LDA run on Ag3PS4 (Pmn21), Si substituting for S (site 2 of 3), 1 in 16 finished: computed energy gap between occupied and unoccupied states = 0.105 eV